{"formula": "isolated slab with 8 metal-atom layers built from bulk antipolar Pbca Hf0.5Zr0.5O2 in the (011) orientation", "case": "Miller indices referred to a 10.0 × 5.2 × 5.1 Å cell, alternating Hf and Zr planes, 6 H2O adsorbed per 73 Å² cell on each surface", "xc": "r²SCAN+rVV10", "remark": "not checked against measurements", "σ_surf along the 7.29 Å cell vector (tension-positive convention) [N/m]": 1.30, "surface stress σ_s perpendicular to the 7.29 Å cell vector (negative if compressive) [N/m]": 0.01, "magnitude of the surface shear stress along the 7.29 Å cell edge [N/m]": 0.34}